3C-carborundum, Mg_C center, q = +4, Mg displaced from the lattice site on relaxation, similar to a vacancy–interstitial complex
functional: PBEsol (partly with r²SCAN force constants) + T-matrix
remark: not checked against measurements; the defect's scattering is probably a little low; a weak resonance can come from the cell's size; from a small supercell, whose images affect the defect strongly
phonon-scattering resonance frequency f_res: 3.9 THz